We ran DFT (PBEsol) on K2TaVS6 (space group P4/mmm) (remark: doubtful) and found that its electronic density of states near the Fermi level (within about 0.2 eV) is 0.551 states/eV per atom. We ran DFT (r2SCAN) on TiNbAlC (space group No. 164) (P-3m1 order with 0% unlike pairs) and found that its electronic density of states near the Fermi level (within about 0.4 eV) is 0.327 states/eV per atom. We ran DFT (r2SCAN) on ordered Hf0.75Zr0.25Se2 (space group No. 38) (-1.5% biaxial strain in the (001) plane) and found that its calculated minimum direct band gap is 0.441 eV. When Ti2InN (space group P63/mmc) (-1.5% uniaxial strain along [0001]) is calculated with DFT-LDA, the V/N is 13.6 Å³ per atom. We ran DFT (r2SCAN) on BaYCu2O5 (space group No. 123) (-2.25% biaxial strain in the (001) plane) and found that its lattice strain Δd/d0 of the (001) planes is 2.284 %. We ran DFT (PBE) on ordered Sc0.2Ga0.4Al0.4N (space group No. 160) and found that its hole effective mass mh* harmonically averaged over directions is 0.696 m0. When ScCd2 (space group No. 191) (at 3 GPa) is calculated with vdW-DF-cx, the lowest Γ-point phonon frequency excluding acoustic modes (imaginary reported as negative) is 47.94 cm^-1. We ran r2SCANh on Ge4ScBi3Te10 (space group Pm) (-0.75% biaxial strain in the (001) plane) (remark: doubtful: the step to a band edge, which was taken from another method's bands, may not hold here) and found that its calculated minimum direct band gap is 1.084 eV.